amorphous In-Ga-Zn-O (In:Ga:Zn = 1:1:4), Ga atom (neighbours O at 1.85, 1.86 and 1.88 Å; H at 1.60 Å; nearest metal In at 2.97 Å; 1.6 Å from the defect) at an O vacancy holding one H (charge -1; as H on metal; the missing O was bonded to 1 In, 1 Ga and 1 Zn; nearest metals Ga at 2.0 Å, In at 2.1 Å, Zn at 2.4 Å, In at 3.2 Å and Zn at 3.5 Å) by LAK ΔSCF on r2SCAN geometries (remark: not checked against measurements; a learned potential made the glass; it may ionize in a larger cell; metals trap two of the electrons, and in HSE06 such forms are almost never as stable as charge +1; without the cell's charged background, about 0.2 eV higher per unit of positive charge) -> core-level Ga 2p binding-energy shift (relative to its element's mean in the defect-free film) -0.26 eV
a-InGaO (In:Ga = 1:1), Ga atom (neighbours O at 1.84, 2.00, 2.00 and 2.05 Å; H at 1.64 Å; nearest metal In at 3.29 Å; 1.64 Å from the defect) at an O vacancy holding one H (charge -1; as H on metal; the missing O was bonded to 1 In and 2 Ga; nearest metals In at 1.5 Å, Ga at 1.7 Å, Ga at 2.7 Å, Ga at 3.5 Å and In at 3.7 Å) by LAK ΔSCF on r2SCAN geometries (remark: not checked against measurements; a learned potential made the glass; metals trap two of the electrons, and in HSE06 such forms are almost never as stable as charge +1; without the cell's charged background, about 0.2 eV higher per unit of positive charge) -> core-level Ga 2p binding-energy shift (relative to its element's mean in the defect-free film) 0.14 eV
amorphous InGaZnO$_{4}$ cooled from the melt at 3 K/ps, Ga atom (neighbours O at 1.88, 1.91, 2.06 and 2.08 Å; H at 1.60 Å; nearest metal Ga at 3.05 Å; 1.58 Å from the defect) at an O vacancy holding two H (charge 0; as two H on metals; the missing O was bonded to 3 Ga; nearest metals Ga at 1.6 Å, Ga at 2.1 Å, Ga at 2.8 Å, Ga at 2.9 Å and Zn at 3.3 Å) by HSE06 ΔSCF on r2SCAN geometries (remark: not checked against measurements; a learned potential made the glass; includes a lasting rearrangement of the glass) -> core-level Ga 2p binding-energy shift (relative to its element's mean in the defect-free film) -0.02 eV
amorphous In-Ga-Zn oxide (In:Ga:Zn = 2:1:2), Ga atom (with a share of the trapped electrons; neighbours O at 1.88, 1.90 and 1.96 Å; nearest metal In at 2.73 Å; 1.24 Å from the defect) at an O vacancy (charge 0; the missing O was bonded to 1 In and 2 Ga; nearest metals Ga at 1.2 Å, In at 1.9 Å, Ga at 2.1 Å, Ga at 3.3 Å and Zn at 3.4 Å) by r2SCAN ΔSCF (remark: not checked against measurements; a learned potential made the glass; it may ionize in a larger cell) -> core-level Ga 2p binding-energy shift (relative to its element's mean in the defect-free film) -0.92 eV
a-GaZnO (Ga:Zn = 5:1), nearest metal to an H on metal at an O vacancy holding one H (charge +1) by HSE06 ΔSCF on r2SCAN geometries (remark: not checked against measurements; a learned potential made the glass; without the cell's charged background, about 0.2 eV higher per unit of positive charge; some sites include a lasting rearrangement of the glass) -> core-level Ga 2p binding-energy shift (relative to its element's mean in the defect-free film, mean over 6 sites where that is Ga) 0.09 eV, core-level Ga 2p binding-energy shift (relative to its element's mean in the defect-free film, lowest of 6 sites where that is Ga) -0.17 eV, core-level Ga 2p binding-energy shift (relative to its element's mean in the defect-free film, highest of 6 sites where that is Ga) 0.29 eV
amorphous Ga-Zn oxide (Ga:Zn = 1:2), Ga atom (neighbours O at 1.85, 1.86 and 1.93 Å; H at 1.54 Å; nearest metal Zn at 3.15 Å; 1.54 Å from the defect) at an O vacancy holding one H (charge +1; as H on metal; the missing O was bonded to 2 Ga and 2 Zn; nearest metals Ga at 1.7 Å, Zn at 2.5 Å, Zn at 2.7 Å, Zn at 3.4 Å and Ga at 3.6 Å) by LAK ΔSCF on r2SCAN geometries (remark: not checked against measurements; a learned potential made the glass; includes a lasting rearrangement of the glass; without the cell's charged background, about 0.2 eV higher per unit of positive charge) -> core-level Ga 2p binding-energy shift (relative to its element's mean in the defect-free film) 0.16 eV
amorphous In-Ga-Zn-O (In:Ga:Zn = 1:1:2), Ga atom (neighbours O at 1.77, 1.78 and 1.83 Å; nearest metal Ga at 2.90 Å; 2.96 Å from the defect) at an O vacancy (charge +2; the missing O was bonded to 1 In, 1 Ga and 2 Zn; nearest metals Zn at 2.4 Å, In at 2.5 Å, Zn at 2.7 Å, Zn at 2.9 Å and Ga at 3.0 Å) by r2SCAN ΔSCF (remark: not checked against measurements; a learned potential made the glass; includes a lasting rearrangement of the glass; without the cell's charged background, about 0.2 eV higher per unit of positive charge) -> core-level Ga 2p binding-energy shift (relative to its element's mean in the defect-free film) 1.03 eV
beta-gallia in C2/m, no. 12, defect pair of an oxygen vacancy and the hydrogen interstitial, charge +1, on the O site with 3 Ga at 1.84 to 1.94 Å, atom: Ga with 5 O at 1.90 to 2.02 Å, 2.1 Å from the defect by r2SCAN ΔSCF (remark: such values missed their lab check, which had only other elements; the H fills the vacancy) -> core-level Ga 2p binding-energy shift (relative to the same site in the perfect crystal) 0.79 eV, core-level Ga 2p binding-energy shift (relative to the mean over Ga's sites in the perfect crystal) 0.74 eV, initial-state part of the Ga 2p shift (relative to the same site in the perfect crystal) 0.89 eV, final-state (screening) part of the Ga 2p shift (relative to the same site in the perfect crystal) -0.10 eV
amorphous In-Ga-Zn-O (In:Ga:Zn = 1:3:2), Ga atom (neighbours O at 1.84, 1.84 and 1.90 Å; H at 1.58 Å; nearest metal In at 3.00 Å; 1.58 Å from the defect) at an O vacancy holding one H (charge -1; as H on metal; the missing O was bonded to 2 In and 1 Ga; nearest metals In at 1.4 Å, In at 1.8 Å, Ga at 2.3 Å, Zn at 3.4 Å and Zn at 3.4 Å) by LAK ΔSCF on r2SCAN geometries (remark: not checked against measurements; a learned potential made the glass; metals trap two of the electrons, and in HSE06 such forms are almost never as stable as charge +1; without the cell's charged background, about 0.2 eV higher per unit of positive charge) -> core-level Ga 2p binding-energy shift (relative to its element's mean in the defect-free film) -0.38 eV
zinc blende gallium(III) arsenide in F$\bar{4}$3m, no. 216, oxygen substitutional on arsenic, charge +1, atom: Ga with 1 O at 2.02 Å and 3 As at 2.45 to 2.51 Å, 2.0 Å from the defect by PBEsol ΔSCF on r2SCAN geometries (remark: such values missed their lab check, which had only other elements; one k-point can split like atoms by about 0.3 eV) -> core-level Ga 2p binding-energy shift (relative to the perfect crystal) 0.55 eV
a-InGaO (In:Ga = 3:1), Ga atom (neighbours O at 1.85, 1.86 and 1.92 Å; H at 1.57 Å; nearest metal In at 3.15 Å; 1.57 Å from the defect) at an O vacancy holding one H (charge +1; as H on metal; the missing O was bonded to 2 In and 1 Ga; nearest metals Ga at 1.8 Å, In at 2.6 Å, In at 2.6 Å, Ga at 2.9 Å and In at 3.6 Å) by r2SCAN ΔSCF (remark: not checked against measurements; a learned potential made the glass; without the cell's charged background, about 0.2 eV higher per unit of positive charge) -> core-level Ga 2p binding-energy shift (relative to its element's mean in the defect-free film) 0.27 eV
Si$_{3}$N$_{4}$/GaN (polar faces), Ga atom (bonded to 1 H at 1.60 Å and 3 N at 1.95 to 1.96 Å; 2.3 Å from the defect's centre; 0.7 Å into the GaN from the interface at the Ga face (0001) of GaN) at an N vacancy (charge -1; 1.5 Å into the amorphous Si3N4 from the interface at the Ga face (0001) of GaN) in a stack by HSE06 ΔSCF (remark: atoms' shifts narrowly missed their lab check; one small model of the interface; a bond of the stack has broken) -> core-level Ga 2p binding-energy shift (relative to the mean line inside the GaN without the defect) -0.49 eV
amorphous In-Ga-Zn-O (In:Ga:Zn = 1:3:6), Ga atom (with a share of the trapped electrons; neighbours O at 1.82, 1.85 and 1.91 Å; nearest metal Zn at 2.59 Å; 1.65 Å from the defect) at an O vacancy (charge 0; the missing O was bonded to 2 Ga and 2 Zn; nearest metals Ga at 1.4 Å, Ga at 1.6 Å, Zn at 2.1 Å, Zn at 2.5 Å and Zn at 3.3 Å) by LAK ΔSCF on r2SCAN geometries (remark: not checked against measurements; a learned potential made the glass) -> core-level Ga 2p binding-energy shift (relative to its element's mean in the defect-free film) -0.55 eV
amorphous In-Ga-Zn-O (In:Ga:Zn = 3:2:1), Ga atom (neighbours O at 1.82, 1.85, 1.85 and 1.86 Å; nearest metal Ga at 2.90 Å; 2.41 Å from the defect) at interstitial H (charge +1; as a hydroxyl; nearest metals Ga at 2.4 Å, Zn at 2.5 Å, Ga at 3.1 Å, In at 3.2 Å and Zn at 3.7 Å) by LAK ΔSCF on r2SCAN geometries (remark: not checked against measurements; a learned potential made the glass; without the cell's charged background, about 0.2 eV higher per unit of positive charge) -> core-level Ga 2p binding-energy shift (relative to its element's mean in the defect-free film) 0.37 eV
amorphous In-Ga-Zn-O (In:Ga:Zn = 5:1:6), Ga atom (neighbours O at 1.84, 1.85 and 1.87 Å; H at 1.64 Å; nearest metal Zn at 3.01 Å; 1.64 Å from the defect) at an O vacancy holding two H (charge +2; as one H on metal and a hydroxyl; the missing O was bonded to 1 In, 1 Ga and 1 Zn; nearest metals Zn at 1.7 Å, Ga at 2.0 Å, In at 2.8 Å, Zn at 3.3 Å and Zn at 3.3 Å) by LAK ΔSCF on r2SCAN geometries (remark: not checked against measurements; a learned potential made the glass; without the cell's charged background, about 0.2 eV higher per unit of positive charge) -> core-level Ga 2p binding-energy shift (relative to its element's mean in the defect-free film) 0.25 eV
wurtzite gallium(III) nitride in P6$_{3}$mc, no. 186, defect pair of a phosphorus substitutional on nitrogen and the hydrogen interstitial, charge +1, atom: Ga with 2 N at 1.85 Å, 1 H at 1.90 Å and 1 P at 2.18 Å, 1.9 Å from the defect by PBEsol ΔSCF on r2SCAN geometries (remark: such values missed their lab check, which had only other elements) -> core-level Ga 2p binding-energy shift (relative to the perfect crystal) 1.09 eV
amorphous In-Ga-Zn-O (In:Ga:Zn = 2:3:1), Ga atom (neighbours O at 1.96, 1.97, 2.00 and 2.04 Å; H at 1.63 and 1.78 Å; nearest metal Ga at 2.93 Å; 1.63 Å from the defect) at an O vacancy holding two H (charge 0; as two H on metals; the missing O was bonded to 1 In and 2 Ga; nearest metals Ga at 1.8 Å, In at 2.1 Å, Ga at 2.5 Å, Zn at 3.3 Å and Ga at 3.4 Å) by r2SCAN ΔSCF (remark: not checked against measurements; a learned potential made the glass) -> core-level Ga 2p binding-energy shift (relative to its element's mean in the defect-free film) -0.57 eV
amorphous Ga-Zn oxide (Ga:Zn = 2:1), Ga atom (neighbours O at 1.81, 1.86, 1.91 and 1.92 Å; nearest metal Ga at 2.78 Å; 2.18 Å from the defect) at an O vacancy (charge +2; the missing O was bonded to 3 Ga; nearest metals Ga at 2.2 Å, Ga at 2.2 Å, Ga at 2.8 Å, Ga at 3.3 Å and Zn at 3.4 Å) by r2SCAN ΔSCF (remark: not checked against measurements; a learned potential made the glass; includes a lasting rearrangement of the glass; without the cell's charged background, about 0.2 eV higher per unit of positive charge) -> core-level Ga 2p binding-energy shift (relative to its element's mean in the defect-free film) 0.65 eV
a-GaZnO (Ga:Zn = 1:5), Ga atom (neighbours O at 1.81, 1.83 and 1.91 Å; H at 1.59 Å; nearest metal Zn at 2.87 Å; 1.59 Å from the defect) at an O vacancy holding one H (charge +1; as H on metal; the missing O was bonded to 2 Ga and 1 Zn; nearest metals Ga at 1.7 Å, Zn at 1.8 Å, Ga at 3.0 Å, Zn at 3.5 Å and Zn at 3.5 Å) by r2SCAN ΔSCF (remark: not checked against measurements; a learned potential made the glass; includes a lasting rearrangement of the glass; without the cell's charged background, about 0.2 eV higher per unit of positive charge) -> core-level Ga 2p binding-energy shift (relative to its element's mean in the defect-free film) 0.15 eV
a-InGaO (In:Ga = 1:5), Ga atom (with a share of the trapped electrons; neighbours O at 1.88, 1.92 and 2.02 Å; nearest metal Ga at 2.48 Å; 2.39 Å from the defect) at interstitial H (charge -1; as a hydroxyl; nearest metals Ga at 2.4 Å, Ga at 2.4 Å, In at 2.5 Å, In at 2.6 Å and Ga at 3.0 Å) by r2SCAN ΔSCF (remark: not checked against measurements; a learned potential made the glass; metals trap two of the electrons, and in HSE06 such forms are almost never as stable as charge +1; without the cell's charged background, about 0.2 eV higher per unit of positive charge) -> core-level Ga 2p binding-energy shift (relative to its element's mean in the defect-free film) -0.53 eV
CuAu-type InGaAs$_{2}$, silicon substitutional on gallium, In and Ga in alternate (001) planes (the real alloy is mostly random), charge +1, atom: Ga with 4 As at 2.47 to 2.53 Å, 4.1 Å from the defect by PBEsol ΔSCF on r2SCAN geometries (remark: such values missed their lab check, which had only other elements; one k-point can split like atoms by about 0.3 eV) -> core-level Ga 2p binding-energy shift (relative to the perfect crystal) 0.25 eV
amorphous In-Ga-Zn-O (In:Ga:Zn = 1:4:1), Ga atom (with a share of the trapped electrons; neighbours O at 1.85, 1.85 and 1.97 Å; nearest metal Ga at 2.51 Å; 1.62 Å from the defect) at an O vacancy (charge 0; the missing O was bonded to 3 Ga; nearest metals Ga at 1.4 Å, Ga at 1.6 Å, Ga at 2.1 Å, Ga at 2.8 Å and Ga at 3.4 Å) by r2SCAN ΔSCF (remark: not checked against measurements; a learned potential made the glass) -> core-level Ga 2p binding-energy shift (relative to its element's mean in the defect-free film) -0.94 eV
amorphous In-Ga-Zn-O (In:Ga:Zn = 1:2:1), Ga atom (neighbours O at 1.81, 1.86 and 1.92 Å; H at 1.55 Å; nearest metal Zn at 2.99 Å; 1.55 Å from the defect) at an O vacancy holding one H (charge -1; as H on metal; the missing O was bonded to 3 In and 1 Ga; nearest metals Ga at 2.3 Å, In at 2.3 Å, In at 2.4 Å, In at 2.5 Å and Zn at 3.1 Å) by r2SCAN ΔSCF (remark: not checked against measurements; a learned potential made the glass; it may ionize in a larger cell; metals trap two of the electrons, and in HSE06 such forms are almost never as stable as charge +1; includes a lasting rearrangement of the glass; without the cell's charged background, about 0.2 eV higher per unit of positive charge) -> core-level Ga 2p binding-energy shift (relative to its element's mean in the defect-free film) -0.09 eV
a-GaZnO (Ga:Zn = 1:1), Ga atom (neighbours O at 1.77, 1.84 and 1.88 Å; H at 1.65 Å; nearest metal Zn at 2.66 Å; 1.65 Å from the defect) at an O vacancy holding two H (charge 0; as two H on metals; the missing O was bonded to 2 Ga and 2 Zn; nearest metals Ga at 1.9 Å, Zn at 2.3 Å, Zn at 2.7 Å, Zn at 3.0 Å and Ga at 3.0 Å) by LAK ΔSCF on r2SCAN geometries (remark: not checked against measurements; a learned potential made the glass) -> core-level Ga 2p binding-energy shift (relative to its element's mean in the defect-free film) -0.50 eV
SiO2 on the polar faces of GaN, Ga atom (bonded to 3 O at 1.80 to 1.83 Å and 1 N at 1.98 Å; 1.2 Å into the amorphous SiO2 from the interface at the N face (000-1) of GaN) in a stack by r2SCAN ΔSCF on HSE06 geometries (remark: atoms' shifts narrowly missed their lab check; one small model of the interface; includes this model's interface dipole) -> core-level Ga 2p binding-energy shift (relative to the mean line inside the GaN) 0.20 eV